Calculated properties

PBEsol predicts that Mn2SiMoC4 (No. 156) has an electronic density of states near the Fermi level (within about 0.2 eV) of 0.478 states/eV per atom, a spin polarization ratio near the Fermi energy of 0.22 %, a modulus of rigidity (Hill average) of 58.57 GPa, a polycrystalline Young's modulus (Hill) of 160.6 GPa, an elastic modulus C11 of 299.8 GPa and an elastic modulus C12 of 133.3 GPa.